DFT results

Crystal, Symmetry, Method, Result
tetragonal BeMgSe2, "I-42d, #122", PET-OMAD-S (machine-learned potential), ΔE_f -1.0 eV/atom
monoclinic Ge2O5Zn, "C2/c, #15", SevenNet-0 (machine-learned potential), wavenumber of the lowest-lying optical phonon at the Brillouin zone centre (negative if imaginary) 56.05 cm-1